DFT results

At the r²SCAN level, LaRh2Si (#63) shows a C44 of 49.5 GPa, a C55 of 79.9 GPa and a C66 of 39.5 GPa.

According to r²SCAN, Sc6InSn (#123) has a C11 of 103 GPa, a C12 of 50.6 GPa, a C13 of 48.5 GPa, a C33 of 106 GPa, a C44 of 55.0 GPa and a C66 of 54.6 GPa.

At the r²SCAN level, Ba2V2Te2O11 (#11) shows a C11 of 72.3 GPa, a C12 of 24.0 GPa, a C13 of 21.9 GPa, a C22 of 104 GPa, a C23 of 33.8 GPa and a C33 of 83.4 GPa.

According to r²SCAN, Ge7Si9 (#1) has a C11 of 179 GPa, a C12 of 25.4 GPa, a C13 of 53.6 GPa, a C22 of 179 GPa, a C23 of 53.6 GPa and a C33 of 150 GPa.

At the r²SCAN level, Ca3Pt4Ga2 (#12) shows a C46 of 8.2 GPa.

At the r2SCAN+U level, Mn3B7O13F (#161) shows a C11 of 282 GPa, a C12 of 100 GPa, a C13 of 78.6 GPa, a C33 of 199 GPa, a C44 of 82.8 GPa and a C14 of -11.0 GPa.

At the r²SCAN level, NbMnRh2 (#123) shows a C11 of 278 GPa, a C12 of 146 GPa, a C13 of 187 GPa, a C33 of 317 GPa, a C44 of 91.7 GPa and a C66 of 98.9 GPa.

At the r2SCAN+U level, U2(C2O4)F6·2H2O (#15) shows a C46 of 4.8 GPa.

At the r²SCAN level, Y2O2Te (#70) shows a C44 of 33.1 GPa, a C55 of 67.1 GPa and a C66 of 37.6 GPa.

According to r2SCAN+U, BaVAs2O8 (#14) has a C11 of 72.7 GPa, a C12 of 27.6 GPa, a C13 of 26.6 GPa, a C22 of 85.9 GPa, a C23 of 42.4 GPa and a C33 of 110 GPa.

At the r²SCAN level, BaGe4O9 (#150) shows a C11 of 156 GPa, a C12 of 68.6 GPa, a C13 of 64.9 GPa, a C33 of 183 GPa, a C44 of 52.3 GPa and a C14 of 3.8 GPa.

According to r²SCAN, AgNb(PO4)2 (C2/m) (remark: elastically unstable) has a C44 of 3.0 GPa, a C55 of 48.6 GPa, a C66 of 26.8 GPa, a C15 of 43.4 GPa, a C25 of 26.0 GPa and a C35 of 34.3 GPa.

According to r2SCAN+rVV10, Hg2SO4 (#13) has a C46 of 1.4 GPa.

According to r2SCAN+U, Ba3Ti3O8 (P-1) has a C44 of 81.2 GPa, a C55 of 80.2 GPa, a C66 of 84.3 GPa, a C14 of -5.5 GPa, a C15 of -10.0 GPa and a C16 of 7.4 GPa.

According to r²SCAN, Zr2GeSiSe2 (#115) has a C11 of 227 GPa, a C12 of 60.4 GPa, a C13 of 77.8 GPa, a C33 of 115 GPa, a C44 of 82.3 GPa and a C66 of 109 GPa.

At the r²SCAN level, Au2AgGe (#123) shows a C11 of 117 GPa, a C12 of 109 GPa, a C13 of 106 GPa, a C33 of 164 GPa, a C44 of 17.7 GPa and a C66 of 41.9 GPa.